DFT results

the gas-phase dissociation Hf(NH2)2(NMe2)2⁺ → Hf(NH2)2(NMe2) + NMe2⁺ was studied in ωB97M-V//ωB97X-D3(BJ) (remark: not checked against measurements; a ground state's spin is unsure; the ion is taken intact, though it has a lower isomer), where its dissociation energy at 0 K equals 5.82 eV.